Calculated properties

When a thin film exposing the (10-10) face of Mg3Y3Pd2Au (thickness ≈ 13 Å, indices referred to the ordered cell, Sc substituted for the outermost Y) is calculated with LDA, the density of states within about 0.2 eV of the Fermi level is 0.907 states/eV per atom.